harmonic transition-state theory on r2SCAN+rVV10//rev-vdW-DF2 predicts that the reaction SiH2Br* → SiHBr* + H* on Sc/Si-terminated ScSi(010) (axes c < a < b) (remark: the same calculation in rev-vdW-DF2 missed its lab check on barriers; a bond is so stretched that an adsorbate may be little more than its pieces; the saddle has no imaginary mode on a rigid slab) has a base-10 logarithm of the forward reaction rate constant in s⁻¹ at 200 °C of 6.1, a base-10 logarithm of the forward reaction rate constant in s⁻¹ at 300 °C of 7.2 and a base-10 logarithm of the forward reaction rate constant in s⁻¹ at 400 °C of 7.9. DD-PBE0 on HSE06 geometries predicts that the Al-Si pair (AlSi–SiC) in 4H-SiC (4H polytype, charge 0, spin 1/2, on the quasi-cubic site of C and the quasi-cubic site of Si, about C3v symmetry, nucleus: Si with 4 C at 1.87 to 1.92 Å, 4.73 Å from the atom with the most spin, mean of 3 alike) has a spin density integrated over the atom's Voronoi cell of 0.014 electrons. r2SCAN ΔSCF on r2SCAN+rVV10 geometries gives a Si atom (bonded to 4 H) of intact adsorbed SiH4 on fluorine-terminated m-HfO2(001) with a bridging F density of 7.6 nm⁻² (0.95 nm⁻² coverage) (remark: its lab check passed, but had no case like this; one of several forms of this termination; the surface is metastable, as it has a lower form) a Si 2p3/2 binding energy (referenced to the vacuum level of the adsorbate-free surface, calibrated to one measured line) of 106.83 eV. RPBE//rev-vdW-DF2 gives Mo(PhMe)2 adsorbed on Mo(110) precovered with 9.1 O per nm² (slab cell with a surface area of 1.75 nm²) (remark: the same calculation in rev-vdW-DF2 missed its lab check on clean surfaces; includes a transfer of charge that depends on the cell, and is probably overstated) an adsorption energy E_ads (negative = bound) of -0.43 eV.